crystal; symmetry; case; theory; remark; result; experimental value
CSY2 (11-20); P6_3/mmc; 9.2 Å thick layer; EV93; -; EA 2.6 eV; -
CoCuH6K2; P-3m1; -; LDA; doubtful: it includes the strain energy of another functional's geometry; ΔH_f -0.3 eV/atom; -
AgLa3Mg2; P4/mmm; Au replacing Ag, sublattice concentration 1/4; GGA-PBEsol; -; average DOS within approximately ±0.4 eV of the Fermi level 1.011 states/eV per atom; -
AlCo2Ge; Fm-3m; Si replacing Al, sublattice concentration 1/8; HSE; doubtful: it includes the strain energy of another functional's geometry; substitution energy E_sub 0.4 eV; -
CoRhSnZn (110); F-43m; 6.4 Å thick layer; GGA-PBEsol; -; WF 4.7 eV; -
Ta2Nb9; C2/m; -; HSE; -; computed band-gap energy 0.0 eV; -
Al6CoPtRh4; Amm2; -; HSE; -; average DOS within approximately ±0.4 eV of the Fermi level 0.231 states/eV per atom; -
Ni4Zn; I4/m; -; vdW-DF2; doubtful: it includes the strain energy of another functional's geometry; ΔH_f 0.0 eV/atom; -
hexagonal vanadium disilicide; -; -; r²SCAN; -; ΔH_f -0.5 eV/atom; formation enthalpy -122.2 kJ/mol (hexagonal, 298 K)
As4Ga5N; Imm2; neutral Ga vacancy defect (next to 2 N), 30-atom supercell, elemental reference states; r²SCAN; -; energy of formation 2.6 eV; -
AsPdSr (11-20); P6_3/mmc; 4.2 Å thick layer; HISS; doubtful; EA 4.1 eV; -
NbNiTi (010); Ima2; 6.1 Å thick layer; r2SCAN+rVV10; -; surface formation energy 2.7 J/m2; -